Simulation summary

Compound, Case, Theory, Remark, Result
adsorbate-free GaN(10-10), "reaction Be (adatom) + Ga (top layer) → Be (top layer) + Ga (adatom) (an adatom's exchange into the top layer), lateral cell area of 1.32 nm²", HSE06-D3(BJ)//r2SCAN+rVV10, not checked against measurements, energy change of the reaction -2.00 eV
reaction C2H6* → 2 CH3* on Si/Ti-terminated C54-TiSi2(131) (axes a < b < c), -, r2SCAN+rVV10//rev-vdW-DF2, not checked against measurements, ΔE of reaction with adsorbates at infinite separation 0.04 eV
elementary step AlH3F* + * → AlH3* + F* on Ru(0001), -, optB88-vdW//rev-vdW-DF2, this method puts whole depositions too far uphill, ΔE of reaction with adsorbates at infinite separation 1.83 eV
"Si(100)-(2×1), with one F on each dimer atom", "etch step F(g) → F (on the site's own Ge), with the surface's Si-Si and Ge-F parted (the first reaction of F• near the Ge-Si back bond of (*Si)GeF3; once the site has reacted with 2 F2; Ge in place of the reacting Si atom), 1.18 nm² cell", HSE06-D3(BJ)//r2SCAN+rVV10 with a ωB97M-V cluster correction, not checked against measurements, product energy with respect to the separated reactants -3.45 eV
"SiICH2CHCH2_ad → SiCH2CHCH2_ad + I_ad on RhSi(011) (MnP-type, Si-terminated, axes b < a < c)", -, r2SCAN+rVV10//rev-vdW-DF2, not checked against measurements, ΔE of reaction with adsorbates at infinite separation 0.02 eV
"β-Si3N4(0001) (NH2: 6.0 nm⁻², NH: 6.0 nm⁻²)", "etch step (*N)2SiF2 + MeOH(g) → (*N)SiF2(OCH3) + *NH (MeOH breaking the Si-N back bond; once the site has reacted with 1 HF; the site also has a dative bond to *NH2), 1.50 nm² slab model", rev-vdW-DF2//r2SCAN+rVV10, not checked against measurements; other bonds change too, energy of reaction (infinitely separated reactants to product) -1.01 eV; E(product) − E(separated reactants) at the best site found -1.01 eV
elementary step N2O* + * → NO* + N* on Rh(111), -, r2SCAN+rVV10//rev-vdW-DF2, not checked against measurements; the slab's lower magnetic state isn't used, ΔE of reaction with adsorbates at infinite separation -2.05 eV
surface reaction SiCl2CH3_ads → CH3_ads + SiCl2_ads at the Ni/Si-terminated (111) surface of NiSi, -, rev-vdW-DF2, not checked against measurements, ΔE of reaction with adsorbates at infinite separation -0.43 eV
reaction Ru(CH3C(CH2)C(CH2)CH2)(CO)3* → Ru(CO)3* + CH3C(CH2)C(CH2)CH2* on Ru/Si-terminated CsCl-type RuSi(110), -, r2SCAN+rVV10//rev-vdW-DF2, this method puts whole depositions too far uphill, ΔE of reaction with adsorbates at infinite separation -0.03 eV
splitting of surface-bound SiH2SiH2 into 2 surface-bound SiH2 fragments on silicon-terminated NbSi2(10-12), -, optB88-vdW//rev-vdW-DF2, not checked against measurements; an adsorbate has partly split, ΔE of reaction with adsorbates at infinite separation 0.01 eV
dissociation of adsorbed HBr into adsorbed Br and H on Si-terminated Mo5Si3(110), -, optB88-vdW//rev-vdW-DF2, not checked against measurements, ΔE of reaction with adsorbates at infinite separation -2.01 eV
the reaction SiBrI2* → SiBrI* + I* on Si-terminated tetragonal WSi2(112), -, rev-vdW-DF2, not checked against measurements, ΔE of reaction with adsorbates at infinite separation -0.50 eV